r2SCAN meta-GGA gives an O atom (of a hydroxyl; neighbours Zn at 1.98 Å (which has 4 O), Zn at 2.03 Å (4 O), In at 2.31 Å (4 O); H at 1.000 Å; 1.0 Å from the defect) at interstitial H (charge -1; as a hydroxyl; nearest metals Zn at 2.5 Å, Ga at 2.6 Å, Zn at 2.6 Å, Ga at 2.8 Å and In at 2.8 Å) in a-InGaZnO4 model prepared by cooling at 270 K/ps (remark: such values missed their lab check; a learned potential made the glass; it may ionize in a larger cell; metals trap two of the electrons, and in HSE06 such forms are almost never as stable as charge +1) a ¹⁷O quadrupole coupling constant (C_Q) of -3.94 MHz and a η_Q of 0.80.